Computed values

crystal; space group; functional; remark; structural energy difference relative to the Pnnm form [meV per atom]
InS; R-3m; LDA; doubtful: it includes the strain energy of another functional's geometry; 20.31
pyrite-type PbO2; Pa-3; PBEsol; -; 28.67